formula; space group; system; method; lowest optical phonon at the zone centre (negative if imaginary) [cm⁻¹]
hexagonal WOSe; P-6m2; [0001] axis strained uniaxially by -3%; rev-vdW-DF2; 21.38